DFT results

* Yb2Pd3Ga9 in C2/c: r²SCAN Yb 5d PDOS per atom integrated over occupied states 2.2, mean energy of the filled ytterbium 5d states measured from the Fermi level -3.70 eV, Yb 4f PDOS per atom integrated over occupied states 13.7, mean energy of the filled ytterbium 4f states measured from the Fermi level -0.36 eV, Pd 4d PDOS per atom integrated over occupied states 9.2, mean energy of the filled palladium 4d states measured from the Fermi level -4.11 eV